rock-salt TiN (space group Fm-3m), C on N's site / DFT-PBEsol (remark: not checked against measurements) / trace of the relaxation volume tensor: 1.2 Å3 / slope of the defect formation energy versus biaxial strain in the (001) plane (tensile positive): -35 meV/% / ∂E_form/∂ε for [100] uniaxial loading with free lateral relaxation, tensile strain positive: -15 meV/%
monoclinic HfO2 (space group P21/c), F on O's site next to Ti on Hf's site, in its lowest form at each charge / DD-r²SCAN (remark: not checked against measurements) / ΔV_rel (q = -1, EF = EV): 4.2 Å3 / relaxation volume (charge state -1, electron reservoir at the CBM): 3.0 Å3
beta-Ga2O3 (space group C2/m), Cl on O's site next to Li on Ga's site, in its lowest form at each charge / DD-r²SCAN (remark: not checked against measurements) / ΔV_rel (q = -1, EF = EV): 7.8 Å3 / relaxation volume (charge state -1, electron reservoir at the CBM): 0.6 Å3 / change in formation energy per unit tensile biaxial strain in the (001) plane for charge state -1 with the Fermi level at the valence band maximum: -122 meV/% / formation energy strain slope, uniaxial tension ∥ [100], q = -1, EF − E_VBM = 0: -14 meV/%
4H-silicon carbide, interstitial Sn (Sn_{i}), in the lowest-energy configuration along its migration path / DFT-r2SCAN (remark: depends on the cell's size; not checked against measurements) / Ω_rel at q = 0: 25.2 Å3
HfSiO4 (space group I41/amd), vacancy of O next to interstitial H, in its lowest form at each charge / DFT-HSE06 (remark: not checked against measurements) / ΔV_rel (q = -1, EF = EV): -1.3 Å3 / relaxation volume (charge state -1, electron reservoir at the CBM): -5.3 Å3 / change in formation energy per unit tensile biaxial strain in the (001) plane for charge state -1 with the Fermi level at the valence band maximum: 85 meV/% / minimum ∂E_form/∂ε over orientations, uniaxial tension along [100] with lateral relaxation, charge state -1, Fermi level at Ev: -14 meV/% / formation energy change per unit tensile strain under [100] uniaxial stress, highest value over orientations, q = -1, EF at the valence band maximum: 95 meV/%
carbon (space group Fd-3m, no. 227), substitutional Ge impurity neighboring a vacancy (Ge_{C}–V_{C}), lowest-energy configuration for each charge state / DD-r²SCAN / ΔV_rel (q = -1, EF = EV): 5.3 Å3 / relaxation volume (charge state -1, electron reservoir at the CBM): 4.5 Å3 / biaxial strain coefficient of the defect formation energy ((001) plane, tensile positive), lowest value over all orientations, charge state -1, Fermi energy at the valence-band edge: -317 meV/% / (dE_f/dε_∥)_max over orientations, (001) biaxial strain, tension positive, q = -1, EF = E_VBM: -261 meV/% / minimum ∂E_form/∂ε over orientations, uniaxial tension along [110] with lateral relaxation, charge state -1, Fermi level at Ev: -332 meV/% / formation energy change per unit tensile strain under [110] uniaxial stress, highest value over orientations, q = -1, EF at the valence band maximum: 21 meV/%
fcc gold, substitutional Ir impurity (Ir_{Au}) / RPBE (remark: the same calculation in PBEsol missed its lab check) / trace of the relaxation volume tensor: -4.4 Å3 / slope of the defect formation energy versus biaxial strain in the (111) plane (tensile positive): 19 meV/% / ∂E_form/∂ε for [100] uniaxial loading with free lateral relaxation, tensile strain positive: 3 meV/%
HfZrO4 (space group Pc), Al on Zr's site next to a vacancy of O, an ordered alloy, in its lowest form at each charge / DFT-r2SCAN (remark: not checked against measurements) / ΔV_rel (q = +1, EF = EV): -0.6 Å3 / relaxation volume (charge state +1, electron reservoir at the CBM): 1.5 Å3 / change in formation energy per unit tensile biaxial strain in the (001) plane for charge state +1 with the Fermi level at the valence band maximum: 29 meV/% / formation energy strain slope, uniaxial tension ∥ [100], q = +1, EF − E_VBM = 0: -16 meV/%
WC-type tantalum nitride, Si incorporated on the N sublattice (Si_{N}) / DFT-r2SCAN (remark: a doubtful electronic state; not checked against measurements) / trace of the relaxation volume tensor: 12.3 Å3 / slope of the defect formation energy versus biaxial strain in the (001) plane (tensile positive): -444 meV/% / ∂E_form/∂ε for [100] uniaxial loading with free lateral relaxation, tensile strain positive: -157 meV/%
wurtzite aluminum nitride (space group P6_3mc, no. 186), Al-on-N antisite (Al_{N}), lowest-energy configuration for each charge state / DFT-r2SCAN (remark: not checked against measurements) / ΔV_rel (q = -1, EF = EV): 22.2 Å3 / relaxation volume (charge state -1, electron reservoir at the CBM): 15.5 Å3 / change in formation energy per unit tensile biaxial strain in the (001) plane for charge state -1 with the Fermi level at the valence band maximum: -512 meV/% / minimum ∂E_form/∂ε over orientations, uniaxial tension along [100] with lateral relaxation, charge state -1, Fermi level at Ev: -199 meV/% / formation energy change per unit tensile strain under [100] uniaxial stress, highest value over orientations, q = -1, EF at the valence band maximum: -150 meV/%
diamond-cubic germanium, substitutional Mn impurity (Mn_{Ge}), lowest-energy configuration for each charge state / DFT-HSE06 / Ω_rel at q = 0: 5.7 Å3 / minimum dE_f/dε over defect orientations for biaxial tensile strain in the (001) plane, charge state 0: -67 meV/% / biaxial strain coefficient of the defect formation energy ((001) plane, tensile positive), highest value over all orientations, charge state 0: -17 meV/% / dE_f/dε for uniaxial stress ∥ [110] (ε > 0 in tension, q = 0, min. over orientations): -72 meV/% / dE_f/dε for uniaxial stress ∥ [110] (ε > 0 in tension, q = 0, max. over orientations): 7 meV/%
tantalum disilicide (space group P6_222, no. 180), off-center B on Ta's site / DFT-r2SCAN / Ω_rel (supercell size: 243 sites): -2.9 Å3 / separation between the defect atom and its nearest Si neighbour: 1.97 Å / off-centre displacement of the B defect atom from its site: 1.21 Å / Bader net charge of the boron atom forming the defect: -1.10 e
TaB2 (space group P6/mmm), Ta migration by the vacancy mechanism, self-diffusion / DFT-r2SCAN / defect relaxation volume in the ground state: -4.4 Å3 / relaxation volume ΔV_rel at the transition state: 3.5 Å3
palladium (space group Fm-3m, no. 225), C hopping between interstitial positions, at the highest-energy saddle point for 3D diffusion, C coordinated by 4 Pd / DFT-r2SCAN (remark: run without spin, though r2SCAN would give the crystal moments; rough, from a coarse k-mesh) / trace of the relaxation volume tensor: 10.8 Å3
hexagonal close-packed ruthenium, substitutional Zn impurity neighboring a vacancy (Zn_{Ru}–V_{Ru}), in the lowest-energy configuration along its migration path / DFT-PBEsol (remark: a rival form or path lies close; this method missed its lab check) / trace of the relaxation volume tensor: -3.7 Å3
hafnium carbide (space group Fm-3m, no. 225), H trapped at a vacancy of C, H coordinated by 6 Hf / DFT-r2SCAN (remark: rough, from a coarse k-mesh) / trace of the relaxation volume tensor: 0.8 Å3